First-principles data

Compound	Space group	System	Theory	Remark	Result
rhombohedral SnGe₃S₂Se₂(112̄0) surface	R3m	film thickness 5.9 Å	r2SCAN meta-GGA	doubtful: it includes the strain energy of another functional's geometry	surface energy γ 0.3 J/m²
cubic Cr₃Ge	Pm3̄n	Mg-for-Ge substitution (Mg_{Ge}), 1-in-8 replacement	DFT-LDA	-	DOS within ~0.4 eV of EF 0.713 states/eV per atom
Ba4GaO	Pmn21	neutral O vacancy, 24-atom cell	optPBE-vdW	-	DOS within ~0.4 eV of EF 1.016 states/eV per atom
trigonal BeZn₂Se₂Te(112̄0) surface	P3m1	film thickness 6.0 Å	r2SCAN+D3(BJ)	-	surface energy γ 0.6 J/m²